* O-deficient orthorhombic Pca2_1 HfO₂ with uncompensated vacancies on 1.56% of the O sites, single-domain (111)-oriented film, 0% biaxial strain, Hf₃₂O₆₃ supercell, axis 1 along the long axis, axis 3 along the polarization referenced to fluorite: LDA (remark: not checked against measurements) stiffness coefficient C44 96 GPa, stiffness coefficient C55 102 GPa, stiffness coefficient C66 145 GPa
* polar o-HfO₂ co-doped with cation-site Ta (3.12%) and anion-site N (1.56%), fully relaxed (zero stress), one Hf₃₁TaO₆₃N SQS realization, single ferroelectric domain, Voigt axes 1 ∥ long lattice vector and 3 ∥ P counted from fluorite: r²SCAN (remark: not checked against measurements) stiffness coefficient C44 97 GPa, stiffness coefficient C55 93 GPa, stiffness coefficient C66 136 GPa
* polar o-Hf₀.₅Zr₀.₅O₂ with 6.25% of the cations replaced by Er and 1.56% of the O sites left vacant as compensation, one Hf₁₅Zr₁₅Er₂O₆₃ quasi-random supercell as a single-domain (001) film, equibiaxial strain of +2%, Voigt axes set with 1 on the long axis and 3 on the polarization vector counted from the fluorite structure: r2SCAN+rVV10 (remark: not checked against measurements) stiffness coefficient C44 82 GPa, stiffness coefficient C55 65 GPa, stiffness coefficient C66 98 GPa
* polar Pca2₁ HfO₂ with cation-site fractions of 6.25% La and 6.25% Nb, fully relaxed (zero stress), one Hf₂₈La₂Nb₂O₆₄ SQS realization, single ferroelectric domain, Voigt axes 1 ∥ long lattice vector and 3 ∥ P counted from fluorite: LDA (remark: not checked against measurements) stiffness coefficient C44 90 GPa, stiffness coefficient C55 92 GPa, stiffness coefficient C66 131 GPa
* polar o-HfO₂ with 3.12% of the cations replaced by Ba and 1.56% of the O sites left vacant as compensation, one Hf₃₁BaO₆₃ quasi-random supercell as a single-domain (111) film, equibiaxial strain of -2%, Voigt axes set with 1 on the long axis and 3 on the polarization vector counted from the fluorite structure: LDA (remark: not checked against measurements) stiffness coefficient C44 96 GPa, stiffness coefficient C55 103 GPa, stiffness coefficient C66 137 GPa
* polar orthorhombic (Pca21) HfO₂ with Si on 6.25% of the cation sites, one Hf₃₀Si₂O₆₄ quasi-random supercell as a single-domain (001) film, equibiaxial strain of -1%, Voigt axes set with 1 on the long axis and 3 on the polarization vector counted from the fluorite structure: LDA (remark: not checked against measurements) stiffness coefficient C44 91 GPa, stiffness coefficient C55 75 GPa, stiffness coefficient C66 126 GPa
* polar o-Hf₀.₅Zr₀.₅O₂ with 6.25% of the cations replaced by Lu and 1.56% of the O sites left vacant as compensation, one Hf₁₅Zr₁₅Lu₂O₆₃ quasi-random supercell as a single-domain (111) film, equibiaxial strain of 0%, Voigt axes set with 1 on the long axis and 3 on the polarization vector counted from the fluorite structure: r²SCAN (remark: not checked against measurements) stiffness coefficient C44 85 GPa, stiffness coefficient C55 79 GPa, stiffness coefficient C66 115 GPa
* polar o-Hf₀.₅Zr₀.₅O₂ with 6.25% of the cations replaced by Y and 1.56% of the O sites left vacant as compensation, one Hf₁₅Zr₁₅Y₂O₆₃ quasi-random supercell as a single-domain (001) film, equibiaxial strain of +3%, Voigt axes set with 1 on the long axis and 3 on the polarization vector counted from the fluorite structure: LDA (remark: not checked against measurements) stiffness coefficient C44 79 GPa, stiffness coefficient C55 62 GPa, stiffness coefficient C66 92 GPa